At the r2SCAN level, the point defect Pd_Ni in Al4Ru3Ni [Im-3m] (1 in 4) (remark: doubtful) shows a N(E) within ~0.4 eV of EF of 0.480 states/eV per atom.